DFT results

Au₅La (F-43m, #216) by vdW-DF3-opt1 → DOS within ~0.2 eV of EF 0.506 states/eV per atom
AsGaGeS (P3m1, #156) by rev-vdW-DF2 → wavenumber of the lowest-lying optical phonon at the Brillouin zone centre (negative if imaginary) 57.21 cm⁻¹
AlY₃ (Pm-3m, #221) by PBEsol → mean atomic volume 26 Å3/atom
Cu₂GaMg (P4/mmm, #123) by SCAN (remark: doubtful: it relaxed to a cell whose proportions differ from the given one's by over 8%) → mean atomic volume 14 Å3/atom
Sc2YN3 (P21/m) by HSE06 → calculated electronic band gap 1.0 eV
AgAuCu₂ (P4/mmm, #123) by LDA (remark: doubtful: it relaxed to a cell whose proportions differ from the given one's by over 8%) → formation energy per atom 0.0 eV per atom
Se₆SnTaTi (P3m1, #156), at the lattice parameters of HfTaSnSe₆ by r2SCAN → DOS within ~0.2 eV of EF 0.361 states/eV per atom
AgBaSbSe₃ (P2₁/m, #11) by LDA → me* 0.25 mₑ
GeSi₂ (P-3m1, #164), biaxial ε∥ = -3%, (0001) plane by PET-OMat-S (machine-learned potential) → strain-induced change in total energy 23.87 meV/atom, average in-plane stress (tensile positive) -6.215 GPa
Cr₃FeMo₂ (R-3m, #166), -3% [11-20] uniaxial strain by PBEsol (remark: without LO-TO splitting) → highest-frequency Γ mode without LO–TO splitting 403 cm⁻¹
HfPt (Pmma, #51) by HSE06 → DOS within ~0.2 eV of EF 0.404 states/eV per atom, average electron speed at the Fermi level 5.596 10⁵ m/s
AlInTe₃ (P2₁/m, #11), [010], [001] shear strain component = +1.2% by MACE-MPA-0+D3(BJ) (machine-learned potential) (remark: without LO-TO splitting) → highest-frequency Γ mode without LO–TO splitting 354 cm⁻¹
Al₂GaMn (I4/mmm, #139) by r2SCAN (remark: without LO-TO splitting) → highest-frequency Γ mode without LO–TO splitting 368 cm⁻¹
CsKMgSe₂ (I-4m2, #119) by PET-OMAD-S (machine-learned potential) → modulus of rigidity (Hill average) 4.27 GPa, Hill-averaged Young's modulus 11.69 GPa, C11 27.93 GPa, C12 18.89 GPa, C13 7.09 GPa, C33 19.27 GPa
Y4C2SSe (P-6m2) by HSE06 → formation energy per atom -1.4 eV per atom
InAlS2 (C2) by r2SCAN → formation energy per atom -0.9 eV per atom